crystal & case & theory & remark & optical permittivity along a & optical permittivity along b & optical permittivity along c \\
\hline
rutile-type TiO2 & (100) film strained 25% of the way to the lattice of IrO2, space group P42/mnm, the ideal rutile cell's axes & PBEsol on r2SCAN+rVV10 geometries & this method missed its lab check; its symmetry isn't settled & 7.58 & 7.57 & 8.89 \\
rutile-type TiO2 with 1 Ge substituted for Ti per 8 formula units & (110) film at +2% biaxial strain, space group Cm, the ideal rutile cell's axes a ≤ b & DFT-LDA & the same calculation in PBEsol on the r2SCAN+rVV10 structure missed its lab check; for one orientation of the dopants & 6.79 & 6.79 & 8.10 \\
a (100) superlattice of rutile TiO2 and GeO2 & 2 and 2 cation planes in turn, stress-free, space group Pmn21, the ideal rutile cell's axes & GGA-PBEsol & the same calculation in PBEsol on the r2SCAN+rVV10 structure missed its lab check & 5.49 & 5.54 & 6.81 \\
anatase TiO2:In,Li (1 In replacing Ti, 1 interstitial Li, 8-formula-unit cell) & lowest-energy configuration found, zero stress, space group Cm, ideal anatase axes with a ≤ b & DFT-LDA & the same calculation in PBEsol on the r2SCAN+rVV10 structure missed its lab check & 6.39 & 6.25 & 5.84 \\